When Ca3CdO4 (Pm-3m) is calculated with vdW-DF3-opt1, the isotropic shear modulus μ (Hill approximation) is 74.97 GPa, the Hill Young's modulus E_H is 186.9 GPa, the maximum zone-centre vibrational frequency of the computational cell is 382.3 cm⁻¹, the alloy formation enthalpy from the Fm-3m parent compounds CaO and CdO is -14.35 meV atom⁻¹, the Poisson's ratio ν_H in the Hill approximation is 0.246 and the polycrystalline longitudinal elastic wave velocity v_l is 6.954 km s⁻¹.
We ran r²SCAN on ZnSnBr6 (R-3) and found that its volumetric mass density is 4.889 g/cc, its mean nearest-neighbour distance is 2.633 Å, its unit-cell parameter a is 6.602 Å, its lattice parameter c is 17.91 Å and its ⟨d_NN⟩ (Br site, 2-fold coordination) is 2.639 Å.